First-principles data

the study of a defect (r2SCAN, against HSE06's band edges) gives a Ga_Ge center in Ti3GeO8 (C222) a defect's formation energy in mid-gap, under the growth that favours it of 0.68 eV.

band alignment (HSE06, as a correction to r2SCAN) gives the (100) surface of HfSiO4 (I41/amd) a barrier for electrons from cubic SiC by HSE06 of 2.47 eV, a barrier for holes from cubic SiC by HSE06 of 2.55 eV and a limiting barrier from cubic SiC by HSE06 at the most stable face of 2.47 eV.

r2SCAN predicts that interstitial Ni in Hf3ZrN4 (P63/mmc) (remark: with one N atom pushed out of its site, with the framework broken) has a binding energy of one added Ni atom of -5.71 eV.

r2SCAN+rVV10 gives SnBr2 (Pnma) a formation energy of -0.84 eV/atom. Experiment gives it a formation enthalpy of -0.896 eV/atom.

r2SCAN predicts that the (230) surface of ZrBe8Sn7As12P4 (P1) (remark: may be polar) has a surface energy of 0.90 J/m2.

a learned potential, on slabs that it relaxed and DFT didn't gives Sr2ZnO3 (C2/c) a mean surface energy of the equilibrium shape, from slabs that a learned potential relaxed and DFT didn't of 1.00 J/m², a share of the equilibrium shape on its main form of face, from slabs that a learned potential relaxed and DFT didn't of 24 %, a flatness of the equilibrium shape, from slabs that a learned potential relaxed and DFT didn't of 1.222, an elongation of the equilibrium shape, from slabs that a learned potential relaxed and DFT didn't of 1.04 and a sphericity of the equilibrium shape, from slabs that a learned potential relaxed and DFT didn't of 0.92.

r2SCAN+U predicts that a neutral V_Te center in FeCrTeO6 (P-421m) has a change of the net moment by a vacancy of 0.00 μB.

r2SCAN gives the (101) surface of Nb6Si5 (Ibam) a surface energy of 2.11 J/m2.

r2SCAN predicts that LiCuIn4 (I422) has a density of 7.18 g/cm³, an energy above competing phases of 86 meV/atom, a cohesive energy of 2.60 eV/atom and a states at Fermi level of 0.37 per eV per atom.

r2SCAN gives γ-Mg2GeO4 a formation energy of -2.57 eV/atom.

r2SCAN predicts that the (110) surface of full-Heusler Pd2MnSn has a surface energy of 1.11 J/m2.

r2SCAN+rVV10 predicts that Nd2ZnSb4 (P-4m2) has a formation energy of -0.88 eV/atom.